DFT results

At the PET-MAD-S 1.6 (machine-learned potential) level, trigonal Mg3Zn3S2Se4 (P3m1) shows a bulk modulus of 57 GPa. According to PET-OMAD-S+D3(BJ) (machine-learned potential), rhombohedral Y5Sc3Sb6As2 (R-3m) has a bulk modulus of 71 GPa. According to MACE-MPA-0 (machine-learned potential), tetragonal MgZrPd2 (I4mm) has a bulk modulus of 91 GPa. According to N12, orthorhombic Sn2PbCdTe4 (Cmmm) has a bulk modulus of 43 GPa. According to r2SCAN+D3(BJ), tetragonal PbSeS (P-4m2) (remark: doubtful: it relaxed to a cell whose proportions differ from the given one's by over 8%) has a bulk modulus of 31 GPa. According to PET-OMat-S (machine-learned potential), trigonal Sr6SbP5 (P31m) has a bulk modulus of 41 GPa. At the SevenNet-l3i5 (machine-learned potential) level, rhombohedral PtNi2Cd4 (R-3m) shows a bulk modulus of 82 GPa. At the MACE-MPA-0 (machine-learned potential) level, tetragonal Sn3PtNi12 (P4/mmm) shows a bulk modulus of 177 GPa. At the DFT-r2SCAN level, IrInS4 (P2/m) (on the lattice of IrAuS4) shows a bulk modulus of 58 GPa. At the DFT-r2SCAN level, cubic AuSbAs (P2_13) (constrained to the AuBiAs lattice) shows a bulk modulus of 68 GPa. At the rVV10 level, monoclinic C18H19Br2FeN6O3S2 (Cc) (remark: doubtful: the run may have ended in a false, metastable or unconverged electronic or spin state) shows a bulk modulus of 14 GPa. At the rVV10 level, trigonal TiRe3S4Se4 (P3m1) shows a bulk modulus of 40 GPa. According to DFT-r2SCAN, tetragonal Pt4Cd3Al (I4/mmm) (constrained to the Pt4Zn3Al lattice) has a bulk modulus of 337 GPa. At the DFT-r2SCAN level, W2MnPtNi2 (P4mm) (remark: not the ground state) shows a bulk modulus of 239 GPa. According to EAM (force field), tetragonal Ta3Mo4 (I4mm) has a bulk modulus of 227 GPa. According to MACE-MPA-0 (machine-learned potential), orthorhombic Mo5V3 (Cmmm) has a bulk modulus of 283 GPa. At the SevenNet-l3i5 (machine-learned potential) level, triclinic In7N3Sb2As2 (P1) shows a bulk modulus of 51 GPa. According to DFT (LDA), cubic Ti7AlN2 (Fm-3m) has a bulk modulus of 185 GPa. According to DFT-HSE06, Pd2AuSn (P4/mmm) (remark: doubtful: it relaxed to a cell whose proportions differ from the given one's by over 8%) has a bulk modulus of 148 GPa. At the DFT-HSE06 level, rhombohedral SrPtCuZn (R3m) shows a bulk modulus of 60 GPa. According to MACE-MPA-0 (machine-learned potential), orthorhombic BaIr2Tl5 (Immm) has a bulk modulus of 47 GPa. According to DFT-PBEsol, monoclinic La3Hg2Sn4 (C2/m) has a bulk modulus of 58 GPa. According to LDA+SOC, tetragonal CsKCa2Bi2 (P4mm) has a bulk modulus of 19 GPa. At the DFT-r2SCAN level, rhombohedral Nb3Ti2Mo2 (R-3m) shows a bulk modulus of 174 GPa. According to EAM (force field), monoclinic PtPd5 (C2/m) has a bulk modulus of 208 GPa. At the PET-OMat-S (machine-learned potential) level, LiTiCoSn (F-43m) shows a bulk modulus of 118 GPa. According to DFT-PBEsol, Co3Zn4 (R-3m) (remark: doubtful: the cells may differ in a second way, such as a distortion that only some of them made, so their differences needn't come from the stated change) has a bulk modulus of 147 GPa. At the DFT-r2SCAN level, monoclinic NiV2S4 (C2/m) (remark: doubtful: a missing or small moment may come from starting with too little spin, or none) shows a bulk modulus of 106 GPa. At the PET-OMat-S (machine-learned potential) level, tetragonal Nb5Ni (P4/mmm) shows a bulk modulus of 175 GPa. According to DFT-r2SCAN, orthorhombic TaNb2Cr4Mo (Pmmm) has a bulk modulus of 224 GPa. According to DFT-PBEsol, hexagonal Cd4ZnGaN2 (P-6m2) (constrained to the Co4ZnGaN2 lattice) has a bulk modulus of 605 GPa. At the PBEsol+D3(BJ) level, C15 ScIr2 (Fd-3m) shows a bulk modulus of 255 GPa.